First-principles data

formula  space group  case  method  result
Nb5Te4  I4/m  -0.5% biaxial strain in the (001) plane  DFT-PBEsol  density of states within about 0.2 eV of the Fermi level 0.596 states/eV per atom; energy relative to the unstrained cell 0.710 meV/atom; mean in-plane stress, positive in tension -0.904 GPa
hexagonal Ni$_{2}$ZrSb  P6$_{3}$/mmc  -  DFT-HSE06  density of states within about 0.2 eV of the Fermi level 0.475 states/eV per atom
Cu2Pt  P-3m1  -  rMS-RPBEl  density of states within about 0.2 eV of the Fermi level 0.341 states/eV per atom; mean Fermi velocity 8.525 10⁵ m/s
Ge3TeSSe4  P3m1  -  HSE06+D3(BJ)  density of states within about 0.2 eV of the Fermi level 0.179 states/eV per atom